cubic Pt7Ag [Fm-3m] by BEEF-vdW => volume per atom 16.1 A^3/atom
cubic Co7In [Fm-3m], at 2.5 GPa by MN15-L => electronic density of states near the Fermi level (within about 0.2 eV) 1.272 states/eV per atom, spin polarization near the Fermi level -79.15 %, maximum site-projected spin moment 2.015 μ_B
trigonal Li2CdSTe [P3m1] by GGA-PBEsol => volume per atom 21.7 A^3/atom
orthorhombic CuHg2AlTe4 [Pmn2_1], -3% uniaxial strain along [100] by HSE => calculated band gap 0.86 eV